rev-vdW-DF2//r2SCAN+rVV10 run on SF4 on fluorinated monoclinic HfO2(-111) with 18.3 F/nm², coverage 0.76 per nm², reacted: split into SF3 (unbound) and F (on Hf), 1 S-F bond opened (remark: not checked against measurements; the surface is metastable, as it has a lower form; other products may be lower) finished: reactive adsorption energy from the gas (negative if exothermic) = -0.75 eV
r2SCAN+rVV10 run on a-SiO2 slab with 4.1 surface OH per nm², reaction O-[C3H9Si]* + MoO2Cl2 → O-MoOCl2(O[C3H9Si])* at a full inhibitor layer of (dimethylamino)trimethylsilane (bound by SiMe3(NMe2) + H* → SiC3H9* + C2H7N; 2.8 per nm²), simulation cell cross-section 1.45 nm² (remark: not checked against measurements; one patch of a glass that a learned potential made; the slab has a lower form) finished: reaction energy to the adsorbed products, relative to the separated reactants = -0.38 eV
LAK on r2SCAN geometries run on amorphous ternary oxide containing gallium and zinc in a mole ratio of 1 to 5, Zn atom (bonded to 4 O; to 3 O without the defect; 2.75 Å from the defect) at an O vacancy (charge +2; the missing O was bonded to 4 Zn; nearest metals Zn at 1.9 Å, Zn at 2.4 Å, Zn at 2.7 Å, Zn at 2.8 Å and Ga at 3.1 Å) (remark: such values missed their lab check; a learned potential made the glass; includes a lasting rearrangement of the glass) finished: C_Q (e²qQ/h) of ⁶⁷Zn = 35.4 MHz
r2SCAN+rVV10 run on HfCp(NMe2)3 adsorbed on Si0.5Ge0.5(100)-(2×1), with one H on each dimer atom, coverage 0.82 per nm², intact (remark: one random arrangement of the alloy) finished: deformation energy of the surface = 0.01 eV, adsorbate contribution to the deformation energy = 0.04 eV, adsorbate-slab interaction energy, excluding deformation energies = -0.69 eV, non-local dispersion part of the adsorption energy = -0.54 eV
PBE0-D3(BJ)/SMD//B3LYP-D4 run on wet-etch step in which aqueous HF2⁻ breaks the V-O bond of the V2O5 cluster model VO(OH)2-OVO(OH)2, pathway with the entering group first bound to the metal, at 1 M etchant with 3 more explicit waters (remark: this method missed its lab check; the metal has fewer neighbors than in many solids, so may react far more easily than its film; the metal may hold too few waters; ωB97M-V's barriers on metals are below measured ones; forms with a further bridge, which can be much lower, were left out) finished: ΔG‡ at 25 °C (maximum rise in G from the reactants or any prior minimum) = 34.4 kJ mol⁻¹, lg(k/s⁻¹) per bond from Eyring theory at 25 °C and c(etchant) = 1 mol/L = 6.8
r2SCAN+rVV10 run on half-monolayer (2×1) phase of O in triply coordinated sites on Mo(110), O atom (bonded to C, and to 2 Mo of the surface) of intact adsorbed tricarbonyl(2,3-dimethylbutadiene)ruthenium, adsorbate coverage of 0.89 per nm² (remark: at best metastable, as a reacted form is lower) finished: O–C bond length = 1.33 Å, distance from O to the nearest surface Mo atom = 2.13 Å, maximum bond length r_max(O–Mo_surf) = 2.28 Å, z − z(top heavy atom of the adsorbate-free surface) = 0.6 Å
scalar-relativistic Hartree-Fock run on an isolated pair of neutral P and Ir atoms, lowest electronic state found, relative to the separate atoms (remark: not checked against measurements) finished: two-body interaction energy at 0.6 Å separation = 899.5 eV, two-body interaction energy at 0.7 Å separation = 532.8 eV, two-body interaction energy at 0.8 Å separation = 326.9 eV
optB88-vdW//rev-vdW-DF2 run on Rh(Me-amd)(CO)2 adsorbed on Rh(111) precovered with 23.5 B per nm², 1.57 nm² cell, Me-amd: N,N'-dimethylacetamidinate (remark: the same calculation in rev-vdW-DF2 missed its lab check on clean surfaces; the surface itself rearranges; an adsorbed state may be short-lived; the layer has a lower arrangement that the search missed; the search may have missed a lower arrangement of the layer; it binds differently on the clean surface) finished: coverage-induced change in adsorption energy from the clean surface (positive if weaker) = 0.83 eV
DFT-HSE06 run on zinc blende GaP, Cu incorporated on the Ga sublattice (Cu_Ga), lowest-energy configuration for each charge state (remark: not checked against measurements) finished: ΔE^f (q = 0, hydrostatic, ΔV/V0 = -1.5%) = -39 meV, ΔE^f (q = 0, hydrostatic, ΔV/V0 = +1.5%) = 35 meV, ΔEf at -2% biaxial strain in the (001) plane, lowest-energy defect orientation, q = 0 = -215 meV, ΔEf at +2% biaxial strain in the (001) plane, lowest-energy defect orientation, q = 0 = -22 meV, strain-induced shift in formation energy for the lowest-energy defect orientation, uniaxial stress along [110], -1% strain, q = 0 = -35 meV, strain-induced shift in formation energy for the lowest-energy defect orientation, uniaxial stress along [110], +1% strain, q = 0 = -36 meV
r2SCAN+rVV10 run on Si2N2O (amorphous, surface groups per nm²: 1.7 NH2, 3.4 OH, 3.4 NH), etch step (*NH)2(*O)Si(OH) + HF(g) → (*NH)(*O)SiF(OH) + *NH2 (HF breaking the Si-N back bond), site: Si, initial bonds: O 1.62 Å, O 1.66 Å, N 1.70 Å, N 1.73 Å, bond broken: 1.73 Å, cell area: 1.18 nm² (remark: one patch of a glass that a learned potential made; one site of one small amorphous model; the surface is metastable, as it has a lower form) finished: Hirshfeld charge of the reacting Si in the TS = 0.53 e, Hirshfeld charge of the reacting F in the TS = -0.35 e, Hirshfeld charge of the reacting H in the TS = 0.10 e
ωB97X-D3(BJ) run on the gas-phase silylation Co(CH2CHCH2)(CO)3 + SiH4 → Co(SiH3)(CO)3 + CH3CHCH2 finished: interatomic distance R(Co-Si) of the newly created bond in the first product = 2.32 Å, MBO of the newly formed Co–Si bond in product 1 = 0.73, Co Hirshfeld charge (first product) = -0.08 e, d(H–C) of the new bond in the second product = 1.10 Å, second-product Mayer bond order for the newly created H–C bond = 0.96
harmonic transition-state theory on rev-vdW-DF2 run on C6* (chain) → CCCC* + C2* on Al/Sc-terminated Al3Sc(111), chain-C6: a chain of bare carbon atoms (remark: this method missed its lab check on barriers) finished: decadic logarithm of the forward rate coefficient in s⁻¹ at 200 °C = 0.0, decadic logarithm of the forward rate coefficient in s⁻¹ at 300 °C = 2.2, decadic logarithm of the forward rate coefficient in s⁻¹ at 400 °C = 3.8
r2SCAN-D4//PBE0-D3(BJ) run on gas-phase reaction AlMe2Cl(PMe3) → AlMe2Cl + PMe3 (remark: this method missed its lab check) finished: ΔH_diss(298 K) of the bond = 110.2 kJ mol⁻¹
PBE0-D3(BJ) on r2SCAN+rVV10 geometries run on a-SiC:H (42 at.% H, Si40C44H60), one He atom, energetically preferred site in one glass model, centered 2.37 Å from the nearest atom of the unperturbed network, closest approach He–H at 2.40 Å (remark: not checked against measurements; the glass is a bond-switching model) finished: ΔE_sol (free gas → dissolved state, negative if exothermic) = -0.03 eV
DFT-PBEsol run on TiC [#225], randomly distributed substitutional O on C sites, 2.9 defects per 100 lattice sites, i.e. 6% of the C sublattice finished: density = 5.04 g cm⁻³, relative volume difference from the pristine crystal with the same number of sites (uncertain by 0.5 percentage points or more) = -0.1 %
DFT-r2SCAN run on GaN [#186], ordered alloy with In substituting for 1 of 6 Ga atoms, wurtzite, charge-neutral Ga5InN6 supercell, space group P31m, uniaxial tension along [0001], other stress components relaxed finished: ΔV/V0 at 13.8% tensile strain = 10.4 %, ΔV/V0 at 15% tensile strain = 11.8 %